r²SCAN gives the titanium ruthenium oxide TiRu3O8 (space group Immm) a volume of 10 Å³ per atom.

r²SCAN predicts that Sc2N (space group P-3m1) has a density of states within about 0.2 eV of the Fermi level of 0.896 states/eV per atom and a mean Fermi velocity of 2.488 10⁵ m/s.

PBEsol+SOC predicts that WCu2Ni intermetallic (space group P4/mmm) (on the lattice of WRu2Ni) has a density of states within about 0.2 eV of the Fermi level of 1.372 states/eV per atom, a largest spin moment on one atom of 0.754 μB and a largest orbital moment on one atom, in size of 0.130 μB.

HSE predicts that Mg4NiRh (space group Cmmm) has a theoretical band gap of 0.0 eV.

BEEF-vdW predicts that the lanthanum indium telluride La2InTe (space group Cmcm) has an energy of formation of -1.0 eV per atom.

HSE gives S4 Te1 Zn5 (space group R3m) (at 3 GPa) a lattice constant a of 3.882 Å, a lattice constant c of 47.74 Å, a density of 4.659 g/cm³, a mean distance to the nearest neighbour of 2.343 Å, a shortest distance from S to its first shell of neighbours of 2.295 Å and a longest distance from S to its first shell of neighbours of 2.354 Å.

HSE gives the francium rubidium silver telluride FrRbAg2Te2 (space group P-3m1) (at 3 GPa) a lattice constant a of 4.756 Å, a lattice constant c of 10.23 Å, a density of 6.459 g/cm³, a mean distance to the nearest neighbour of 3.081 Å, a shortest distance from Fr to its first shell of neighbours of 3.864 Å and a longest distance from Fr to its first shell of neighbours of 3.870 Å.

GGA-PBEsol gives As2 Ga4 N1 P1 (space group P-42m) a volume of 19 Å³ per atom.